* YMnZn₁₁ [C2/m]: r2SCAN product of resistivity and electron mean free path along the least favourable axis 29.9 ×10⁻¹⁶ Ω m²
* Cu₆Au₅Zn [Immm]: r2SCAN product of resistivity and electron mean free path along the least favourable axis 9.76 ×10⁻¹⁶ Ω m²
* SrNi₆Al₁₂ [R3̄m]: r2SCAN product of resistivity and electron mean free path along the least favourable axis 35.5 ×10⁻¹⁶ Ω m²
* YCu₄P₃ [P4/mmm]: r2SCAN product of resistivity and electron mean free path along the least favourable axis 33.4 ×10⁻¹⁶ Ω m²
* MgPdZn₁₁ [C2/m]: r2SCAN product of resistivity and electron mean free path along the least favourable axis 14.4 ×10⁻¹⁶ Ω m²
* Sc₂Ir₂Ga [Immm]: r2SCAN product of resistivity and electron mean free path along the least favourable axis 26.3 ×10⁻¹⁶ Ω m²
* Ba₂Au₄InSi₃ [P4̄m2]: r2SCAN product of resistivity and electron mean free path along the least favourable axis 20.5 ×10⁻¹⁶ Ω m²
* AgCu₇F₁₂ [R3̄]: r2SCAN+U product of resistivity and electron mean free path along the least favourable axis 147 ×10⁻¹⁶ Ω m², transport spin polarisation -100 %